DFT results

According to r²SCAN, cobalt monosilicide in P63/mmc (remark: doubtful: it includes the strain energy of another functional's geometry) has an energy difference ΔE with respect to the P213 phase of 261.9 meV atom⁻¹.